## Cr5Al (P4/mmm), (110) surface, 8.1 Å film
DFT (PBEsol) results
remark: doubtful
net magnetic moment: 0.30 μB/atom

## Sc9In3N2 (P-3m1)
DFT (PBEsol) results
density of states within about 0.4 eV of the Fermi level: 0.787 states/eV per atom

## orthorhombic PdMn2Sc3Ge3(010) surface (Amm2), 11.3 Å film
PBEsol+DMFT results
remark: not the ground state
largest lasting moment of a d shell in the paramagnet: 3.422 μB
largest instantaneous moment of a d shell: 3.589 μB

## BaRh2Zn (R3m), neutral Zn vacancy, 32-atom cell, from the pure elements
PET-OMat-S (machine-learned potential) results
formation energy: 1.95 eV

## Ni2Cu3Al3 (P-62m), Zn substituting for Al, 1 in 9
DFT (r2SCAN) results
lattice constant a: 6.508 Å
lattice constant c: 2.680 Å
mean distance from the doped site to its 12 nearest neighbours: 2.586 Å
change in volume per atom: -0.202 %

## monoclinic MgO8Cl2 (P21/c), S-for-Cl substitution (S_Cl), 1 in 8
DFT (r2SCAN) results
net spin moment of the cell: 1 μB
largest spin moment on one atom: 0.500 μB

## monoclinic CoRu5Nb4 (C2/m)
optPBE-vdW results
density of states within about 0.2 eV of the Fermi level: 0.627 states/eV per atom

## tetragonal PdFeYSi2(100) surface (I-4m2), 9.9 Å film
DFT (PBEsol) results
net magnetic moment: 0.10 μB/atom